Q: What does GGA-PBEsol give for triclinic ScInSiGeO₇ (space group P1, no. 1) (remark: doubtful: it includes the strain energy of another functional's geometry)?
A: The ScInSi₂O₇–ScInGe₂O₇ mixing energy (C2 endmembers as reference) is 6.992 meV per atom.